| Formula | System | Functional | Remark | Passivation reaction energy (negative if exothermic) exchanging atoms with black P and Si (Fermi level at mid-gap of GaN) [eV] |
|---|---|---|---|---|
| a Si dangling bond (backed by three N) with P in place of the Si near the interface of Si3N4 on the polar faces of GaN | 5.1 Å into the amorphous Si3N4 from interface 2, the N face, (000-1), of GaN against Si3N4 | r2SCAN meta-GGA | one site in one model; not checked against measurements | -0.05 |